Simulation summary

[DD-PBE0 on HSE06 geometries] rutile SnO₂ (P4₂/mnm, #136), tin-site manganese, charge 0, spin 3/2, about D2h symmetry, nucleus: Sn with 6 O at 2.05 to 2.08 Å, 3.15 Å from the atom with the most spin, mean of 2 alike (remark: the isotropic part lacks core polarization): a_iso(¹¹⁹Sn) = -97.7 MHz, anisotropic ¹¹⁹Sn hyperfine coupling constant b (A∥ = a + 2b) = -3.19 MHz